Simulation summary

Ba2CrSbO6 (Fm-3m)
functional: r²SCAN+U
nearest neighbours (Sb–O): 2.00 Å
nearest neighbours (Cr–O): 2.04 Å
nearest neighbours (Ba–O): 2.85 Å

Cu3MgFe2O8 (R-3m), at 600 K
functional: r²SCAN+U
frequency below which heat is carried (50%): 83 cm-1
frequency below which heat is carried (90%): 219 cm-1

Mg3BiSb (P3m1)
functional: r²SCAN+rVV10
remark: without LO-TO splitting
highest zone-center phonon frequency: 249 cm-1

SrCo6O11 (P63/mmc), at 600 K
functional: r²SCAN+U
frequency below which heat is carried (50%): 86 cm-1
frequency below which heat is carried (90%): 331 cm-1